Simulation summary

Compound & Symmetry & Case & lab value & Method & Remark & Result \\
\hline
Ge$_{2}$SbAuTe$_{5}$ & P3m1, trigonal & under biaxial strain of +2% in the (0001) plane, other dimensions fixed & - & LDA & - & density of states within about 0.2 eV of the Fermi level 0.702 states/eV per atom \\
ZrSi$_{2}$C$_{2}$Sn & P3m1, trigonal & - & - & rev-vdW-DF2 & - & density of states within about 0.2 eV of the Fermi level 0.538 states/eV per atom \\
HgGaTe$_{2}$ & R$\bar{3}$m, rhombohedral & with the lattice vectors of InGaTe$_{2}$ & - & RPBE & doubtful & density of states within about 0.2 eV of the Fermi level 0.217 states/eV per atom \\
ordered Ba$_{0.5}$Sr$_{0.5}$RuO$_{3}$ & Amm2, orthorhombic & uniaxially strained by +3% along [100] & - & PBE & - & density of states within about 0.2 eV of the Fermi level 0.675 states/eV per atom; largest spin moment on one atom 0.000 μB; energy relative to the unstrained cell 7.741 meV/atom; uniaxial stress, positive in tension 6.775 GPa \\
SrGa2 & P6/mmm & +0.8% uniaxial strain along [1-100] & - & PBEsol & - & density of states within about 0.2 eV of the Fermi level 0.456 states/eV per atom; mean Fermi velocity 5.436 10⁵ m/s; energy relative to the unstrained cell 0.517 meV/atom; uniaxial stress, positive in tension 0.863 GPa \\
fcc aluminium & - & - & shear modulus 26 GPa (typical value), Young's modulus 70 GPa (fcc), C11 106.75 GPa (single crystal, 298 K), C12 62.2 GPa (cubic, single crystal) & PBEsol & - & density of states within about 0.2 eV of the Fermi level 0.384 states/eV per atom; mean Fermi velocity 14.93 10⁵ m/s; shear modulus (Hill average) 35.11 GPa; Young's modulus (Hill average) 92.31 GPa; elastic constant C11 122.2 GPa; elastic constant C12 63.29 GPa \\
Fe$_{3}$Co$_{2}$Mn & Cmmm, orthorhombic & - & - & PBEsol & - & density of states within about 0.2 eV of the Fermi level 0.817 states/eV per atom; spin polarisation near the Fermi level 23.97 %; largest spin moment on one atom 2.584 μB \\
ordered CuS$_{0.8}$Te$_{0.2}$ & Cm, monoclinic & - & - & r²SCAN+D4 & - & density of states within about 0.2 eV of the Fermi level 0.731 states/eV per atom \\